L12 Ag$_{3}$In by PET-OMAD-S (machine-learned potential) (remark: without LO-TO splitting) => top optical phonon 157 cm-1
Pb$_{3}$MgSe$_{4}$ in R$\bar{3}$m by LAK => mean electron mass 0.28 m_e
PbSb2O6-type SrSb2O6 in P-31m, +3% biaxial strain in the (0001) plane, other dimensions held by PBE => lowest optical phonon at the zone centre (negative if imaginary) 98.96 cm⁻¹, mean electronic relative permittivity 3.576
rock-salt vanadium mononitride by LDA => density of states within about 0.2 eV of the Fermi level 0.799 states/eV per atom, mean Fermi velocity 4.578 10⁵ m/s